According to DFT-PBEsol, SrCu2O2 (space group I4_1/amd) (at the lattice parameters of BaCu2O2) has a static dielectric constant of 26.8. According to DFT-PBEsol, Sc2Y2GaN5 (space group R-3m) (remark: doubtful) has a static dielectric constant of 65.2. At the DFT-PBEsol level, ordered Ba0.5Sr0.5O (space group P-6m2) (-1% [11-20] uniaxial strain) shows a static dielectric constant of 18.4. At the DFT-PBEsol level, LiNO3 (space group R-3c) (+1% [1-100] uniaxial strain) shows a static dielectric constant of 7.1. At the DFT-PBEsol level, Mg3Zn3S2Se4 (space group P3m1) shows a static dielectric constant of 8.5. At the N12 level, Li4UO5 (space group I4/m) (ε_biax = +0.75% in the (001) plane) shows a static dielectric constant of 16.8. According to DFT-PBEsol, beta-SiC (ε_biax = -1% in the (111) plane) has a static dielectric constant of 10.3. Experiment gives unstrained SiC (3C, F-43m) a static permittivity of 9.7 (300 K). According to DFT-PBEsol, ordered Hg0.4Mg0.6S0.8Se0.2 (space group I-4m2) (remark: doubtful) has a static dielectric constant of 10.9. According to DFT-PBEsol, β-BBO (BaB2O4) (+2% [0001] uniaxial strain, lateral dimensions fixed) has a static dielectric constant of 8.6. When unstrained BaB2O4 (β, R3c) is measured, the static permittivity is 8.1 (along c, constant stress). According to DFT-PBEsol, K2PbHfSe4 (space group P2/m) (remark: doubtful) has a static dielectric constant of 29.7. According to DFT-PBEsol, cubic BaZrO3 ((110) plane strained biaxially by -3%, remaining dimensions unchanged) has a static dielectric constant of 73.6. Experiment gives unstrained BaZrO3 (cubic perovskite, Pm-3m) a static permittivity of 43. According to DFT-PBEsol, TiSiO4 (space group Cmmm) (at the lattice parameters of GeSiO4) (remark: doubtful) has a static dielectric constant of 41.5. When Ti0.5Si0.5O2 (alloy) is measured, the static permittivity is 23 (sol-gel film calcined at 600 C, 0.5 kHz to 13 MHz, approximate).